Computed values

freestanding (111)-oriented ZrO₂ thin film 4 cation layers thick, cut from the ferroelectric orthorhombic Pca2_1 phase, P ∥ c, F⁻(ads) on the P+ face and substitutional F_O on the P− face, 1 of each per 46 Å² cell / r²SCAN+rVV10 (remark: not checked against measurements) / average bond length d_avg of F coordinated to 2 metal atoms at the surface with negative polarization charge: 2.19 Å / average Bader charge of F bonded to 2 cations at the negative polar face: -0.79 e / average bond length d_avg of O coordinated to 2 metal atoms at the surface with negative polarization charge: 2.00 Å / average Bader charge of O bonded to 2 cations at the negative polar face: -1.27 e / average bond length d_avg of O coordinated to 3 metal atoms at the surface with negative polarization charge: 2.16 Å / average Bader charge of O bonded to 3 cations at the negative polar face: -1.33 e
freestanding (001)-oriented HfO₂ thin film 3 cation layers thick, cut from the ferroelectric orthorhombic Pca2_1 phase, P ∥ c, F⁻(ads) on the P+ face and substitutional F_O on the P− face, 1 of each per 26 Å² cell / r²SCAN+rVV10 (remark: not checked against measurements) / average bond length d_avg of F coordinated to 2 metal atoms at the surface with negative polarization charge: 2.13 Å / average Bader charge of F bonded to 2 cations at the negative polar face: -0.76 e / average bond length d_avg of O coordinated to 2 metal atoms at the surface with negative polarization charge: 1.98 Å / average Bader charge of O bonded to 2 cations at the negative polar face: -1.20 e / average bond length d_avg of O coordinated to 3 metal atoms at the surface with negative polarization charge: 2.16 Å / average Bader charge of O bonded to 3 cations at the negative polar face: -1.34 e
vacuum-separated Hf₀.₅Zr₀.₅O₂ (001) slab containing 6 cation layers and constructed from the monoclinic structure (space group P21/c), hafnium planes alternating with zirconium planes, each surface having 1 oxygen atom(s) per 27 Å² cell replaced with 2 fluorine atoms apiece / r²SCAN+rVV10 (remark: not checked against measurements) / ⟨dM–F⟩ for μ_2-F at the higher-E_vac surface: 2.13 Å / ⟨q_Bader⟩ of F bound to 2 cations at the higher-E_vac surface: -0.75 e / ⟨dM–O⟩ for μ_2-O at the higher-E_vac surface: 1.96 Å / ⟨q_Bader⟩ of O bound to 2 cations at the higher-E_vac surface: -1.22 e / ⟨dM–O⟩ for μ_3-O at the higher-E_vac surface: 2.10 Å / ⟨q_Bader⟩ of O bound to 3 cations at the higher-E_vac surface: -1.31 e